Mn(BH4)2 [No. 142]
functional: r2SCAN
hole mass (in the ab plane): 4.2 m_e
hole mass (along c): 6.2 m_e

EuC6 [P63/mmc]
functional: r2SCAN
largest spin moment within a sphere: 6.79 μB

ScHfIrZn [No. 216], 193Ir Mössbauer spectrum
functional: r2SCAN
isomer shift against Ir metal (Ir): 1.78 mm/s
quadrupole splitting (Ir): 0.00 mm/s

TlAgHfS3 [No. 11]
functional: r²SCAN shifted to the HSE06 gap
refractive index at long wavelengths: 2.73
electronic permittivity: 7.48
refractive index at 589 nm: 3.02
birefringence at long wavelengths: 0.113
birefringence at 589 nm: 0.189
onset of direct absorption at 1 per μm: 2.30 eV

LaPd10Cu2 [Fmmm]
functional: r2SCAN
states at the Fermi level per eV per atom of its element (La 5d): 0.22
states at the Fermi level per eV per atom of its element (La 4f): 0.016
states at the Fermi level per eV per atom of its element (Pd 4d): 0.96
states at the Fermi level per eV per atom of its element (Cu 3d): 0.35

C20H40Cl2CoN8O6 [No. 2]
functional: r²SCAN+rVV10
energy above hull: 134 meV/atom
cohesive energy: 4.39 eV/atom
density: 1.47 g/cm³

Ta3W4Cr [P4/mmm]
functional: r2SCAN
nearest neighbours (W–Cr): 2.67 Å
nearest neighbours (Ta–W): 2.76 Å

K2BaSn2S4 [No. 12]
functional: r²SCAN+rVV10
volume: 29.5 Å³ per atom

Mg2B2O5 [No. 1]
functional: HSE06
calculated least direct gap: 6.91 eV
calculated band gap with spin-orbit coupling: 6.52 eV

VMnAs [No. 129]
functional: r2SCAN
permittivity at 633 nm (ε1): 1.4
permittivity at 633 nm (ε2): 18

MoMnAlC [No. 164]
functional: r2SCAN
plasma frequency: 3.72 eV
rms Fermi velocity: 4.45 ×10⁵ m/s
resistivity times mean free path: 18.1 ×10⁻¹⁶ Ω m²
lowest plasma frequency: 0.75 eV
highest plasma frequency: 4.53 eV
resistivity times mean free path along best axis: 12.3 ×10⁻¹⁶ Ω m²

Cu5P [No. 65]
functional: r2SCAN
unscreened plasma energy of free electrons: 6.62 eV
least unscreened plasma energy over polarisations: 6.23 eV
lowest plasmon: 17.33 eV
plasmonic quality −ε1/ε2 at 633 nm: 0.44
sunlight absorbed by an opaque piece: 33 %
daylight through a 10 nm film: 34 %

Ca3TeO6 [No. 146]
functional: r2SCAN
bulk over shear modulus: 1.90
longitudinal sound speed: 6.73 km/s
transverse sound speed: 3.74 km/s
mean sound speed: 4.17 km/s
Debye temperature: 522 K
minimum lattice thermal conductivity: 1.4 W/(m K)

Au3Sn4 [No. 12]
functional: r2SCAN
volume: 24.0 Å³ per atom

V2CSe2 [No. 164]
functional: HSE06
sizes of the largest moments within atomic spheres (V): 0.52 μB

SmCuSn [P63/mmc]
functional: r2SCAN
interband ε2 (3 eV): 9.9
interband ε2 (5 eV): 11

Li6CrI8 [No. 139]
functional: r²SCAN+U+rVV10
sizes of spin moments (with spin-orbit coupling, Cr): 3.77 μB
net spin moment (with spin-orbit coupling): 4.00 μB per formula unit

CaMn3(CO3)4 [R32]
functional: r²SCAN+U
electron mass (in the ab plane): 1.4 m_e
electron mass (along c): 2.5 m_e

Na2Pd3Si [No. 166]
functional: r2SCAN
states at the Fermi level per eV per atom of its element (Pd 4d): 0.27
states at the Fermi level per eV per atom of its element (Si 3p): 0.81

Mn4Se3S2 [No. 12]
functional: r2SCAN
states at the Fermi level per eV per atom of its element (Mn 3d): 0.24
states at the Fermi level per eV per atom of its element (Se 4p): 0.40
states at the Fermi level per eV per atom of its element (S 3p): 0.28

HfCo5B2 [No. 71]
functional: r2SCAN
reflectance (450 nm): 57 %
reflectance (550 nm): 57 %
reflectance (633 nm): 58 %
reflectance (650 nm): 58 %

SrBi(BO3)2 [No. 15]
functional: r2SCAN
remark: metallic, and in good metals electrons carry most of the heat
bulk over shear modulus: 2.61
longitudinal sound speed: 5.13 km/s
transverse sound speed: 2.58 km/s
mean sound speed: 2.89 km/s
Debye temperature: 364 K
minimum lattice thermal conductivity: 1.0 W/(m K)

La2YFeBi [No. 123]
functional: r²SCAN+rVV10
states at the Fermi level: 0.68 per eV per atom

Y2NiSi [No. 11]
functional: r2SCAN
absorption of a small sphere in water (400 to 700 nm): 20 μm²/μm³
absorption of a small sphere in water (700 to 1350 nm): 5.9 μm²/μm³